DFT results

## SiH2I2 adsorbed on Co/Si-terminated CoSi(100) precovered with 5.1 I per nm², 1.17 nm² cell
r2SCAN+rVV10//rev-vdW-DF2 results
remark: the same calculation in rev-vdW-DF2 missed its lab check on clean surfaces; it may split as it lands; the search may have missed a lower arrangement of the layer; the slab's lower magnetic state isn't used
adsorption energy (negative if bound): -0.43 eV

## diamond cubic elemental silicon, manganese at an interstitial site adjacent to substitutional gallium, charge 0, spin 2, about Cs symmetry, nucleus: Mn with 9 Si at 2.45 to 2.80 Å and 1 Ga at 2.49 Å, part of the defect and with the most spin
HSE06 results
remark: not checked against measurements
quadrupole coupling eQVzz/h of ⁵⁵Mn: -29.4 MHz
field-gradient asymmetry η: 0.29

## amorphous In-Zn oxide (In:Zn = 1:3), In atom (with a share of the trapped electrons; neighbours O at 2.19, 2.23, 2.28, 2.35 and 2.39 Å; nearest metal Zn at 2.67 Å; 1.93 Å from the defect) at an O vacancy holding one H (charge -1; as H on metal; the missing O was bonded to 2 In and 2 Zn; nearest metals Zn at 1.9 Å, In at 1.9 Å, Zn at 2.1 Å, In at 2.4 Å and Zn at 2.7 Å)
HSE06 on r2SCAN geometries results
remark: such values missed their lab check, which had only other elements; a learned potential made the glass; it may ionize in a larger cell; metals trap two of the electrons, and in HSE06 such forms are almost never as stable as charge +1
quadrupole coupling C_Q of ¹¹⁵In: -293 MHz
field-gradient asymmetry η: 0.57

## WF6* dissociation into WF5* and F* on the Si-terminated (112) surface of tetragonal WSi2 with 6.4 preadsorbed Cl atoms per nm², slab area 1.24 × 10⁻¹⁴ cm² per cell
optB88-vdW//rev-vdW-DF2 results
remark: the same calculation in rev-vdW-DF2 missed its lab check on clean surfaces' barriers; the layer has a lower arrangement that the search missed; the surface itself rearranges; may include a further rebuilding of the surface; it binds differently on the clean surface; the clean surface's value is doubtful
energy of the transition state less that on the clean surface, both relative to the gas: 1.14 eV

## amorphous Al3O3N, reaction Al-O + H2 → Al-H + H-O of one molecule with one Al-O bond, at one 1.79 Å bond picked as typical, with the attacked Al bonded to 2 O and 2 N, and the leaving O to 3 Al at angles of 119° and 139° to the bond, in the product
r2SCAN+rVV10 results
remark: a learned potential made the glass; other bonds change too; the attacked bond doesn't fully break
Bader charge of the attacked Al: 2.43 e
Bader charge of the leaving O: -1.55 e
Bader charge of the molecule's attacking H: -0.80 e
Bader charge of the transferred H: 0.64 e

## the Σ85 (760)[001] symmetric tilt grain boundary in fcc Rh
PBEsol + Landauer transport results
remark: the same calculation in r2SCAN missed its lab check; a lower structure may exist; may depend on the cell's size
specific resistance: 0.116 fΩ m²
mean electron reflection probability: 21.2 %
Landauer conductance per area: 1.819 ×10¹⁵ S/m²

## am-Ga2O3, O atom (bonded to 3 Ga; 3.97 Å from the defect) at interstitial H (charge -1; as H on metal; nearest metals Ga at 1.6 Å, Ga at 2.0 Å, Ga at 2.7 Å, Ga at 2.9 Å and Ga at 2.9 Å)
HSE06 on r2SCAN geometries results
remark: such values missed their lab check; a learned potential made the glass; usually not the lowest form at this charge
quadrupole coupling C_Q of ¹⁷O: 5.73 MHz

## amorphous indium gallium zinc oxide (In:Ga:Zn = 1:3:6 in atomic ratio) with interstitial hydrogen, averaged over samples
HSE06 + transition-state theory with r2SCAN prefactors results
remark: a learned potential made the glass; the activation energy is too high, to judge by measurements
log10 of the defect's diffusivity in cm²/s (charge +1, at 100 °C): -16.3

## AuAl2 (gold dialuminide) (Fm-3m, cubic), freestanding nanowire (growth direction [100], diameter 0.59 nm), 9 atoms per unit cell, composition Al6Au3
RPBE on rescaled r2SCAN geometries results
remark: this method missed its lab check on elements' work functions; partly reconstructed from the ideal cut; run without spin, though it may be magnetic
work function: 3.93 eV

## aqueous-phase Sn–O bond scission by HF + H3O⁺ in the SnO model cluster Sn(OH)-OSnOH, explicit solvation by 3 extra waters, 1 molar etchant in preassociated form, bond from metal to entering group formed first
ωB97M-V/SMD//B3LYP-D4 results
remark: this method missed its lab check; no saddle was found, so a constrained structure stands in for it; includes the metal's uptake of water; the metal may hold too few waters; forms with a further bridge, which can be much lower, were left out
Gibbs energy of the second transition state relative to the separated reactants (Sn-O breaks, 25 °C): -125.9 kJ/mol

## amorphous Al2O3 film on amorphous InGaZn4O7, added F atom (bonded to 1 Al at 1.84 Å and 2 Zn at 2.07 to 2.21 Å; 0.3 Å into the amorphous Al2O3 from the interface) at an O vacancy with added F (charge +1; 0.3 Å into the amorphous Al2O3 from the interface) in a stack
r2SCAN ΔSCF on HSE06 geometries results
remark: atoms' shifts narrowly missed their lab check; one small model of the interface
core-level F 1s binding energy (on a scale that puts the mean O 1s line of the amorphous Al2O3 at 531 eV, calibrated to one measured line of each element): 686.25 eV

## wurtzite gallium mononitride, germanium incorporated on the gallium sublattice adjacent to calcium incorporated on the gallium sublattice, charge 0, atom: Ca with 4 N at 2.22 to 2.25 Å, part of the defect
PBEsol ΔSCF on r2SCAN geometries results
remark: such values missed their lab check, which had only other elements
core-level Ca 2p binding-energy shift (relative to Ca on Ga's site at charge -1): 0.50 eV

## reaction Ir(EtCp)(chd)* + H* → Ir(chd)* + EtCpH* on Ir(211) precovered with 5.5 H per nm², 1.82 nm² cell, EtCpH: 1-ethylcyclopentadiene, chd: 1,3-cyclohexadiene
optB88-vdW//rev-vdW-DF2 results
remark: the same calculation in rev-vdW-DF2 missed its lab check on clean surfaces' barriers; the clean surface's cell may differ in width; the clean surface's value is doubtful
energy of the transition state less that on the clean surface, both relative to the gas: 1.20 eV

## amorphous indium gallium zinc oxide with an atomic ratio of In:Ga:Zn = 1:2:1, In atom (bonded to 5 O; to 6 O without the defect; 2.32 Å from the defect) at an O vacancy holding one H (charge -1; as H on metal; the missing O was bonded to 2 In, 1 Ga and 1 Zn; nearest metals Zn at 1.9 Å, In at 2.3 Å, In at 2.3 Å, Ga at 2.5 Å and In at 3.4 Å)
r2SCAN results
remark: such values missed their lab check, which had only other elements; a learned potential made the glass; it may ionize in a larger cell; metals trap two of the electrons, and in HSE06 such forms are almost never as stable as charge +1; the sign means little, as η is near 1
quadrupole coupling C_Q of ¹¹⁵In: 289 MHz
field-gradient asymmetry η: 0.94

## bare (0001) face of beta-Si3N4, surface N atom (bonded to 2 Si, and to B of the adsorbate; 0.2 Å below the adsorbate-free surface's top heavy atom) beside reacted BF3 (split into BF2 (on N and Si) and F (on Si)), θ = 0.67 nm⁻²
r2SCAN+rVV10 results
remark: the surface is metastable, as it has a lower form; other products may be lower
shortest bond length N-Si: 1.76 Å
longest bond length N-Si: 1.78 Å
bond length N-B (to the adsorbate): 1.39 Å

## the gas-phase protolysis GeH3F + HF → GeH2F2 + H2
ωB97M-V//ωB97X-D3(BJ) results
remark: this method missed its lab check on activation energies
activation enthalpy at 298 K (from separated reactants, singlet path): 123.6 kJ/mol